Crystal & Symmetry & Method & Size of the longitudinal piezoelectric coefficient d along c [pC/N] \\
\hline
rubidium germanium tribromide & #33 & r²SCAN+rVV10, for one domain at 0 K & 12.0 \\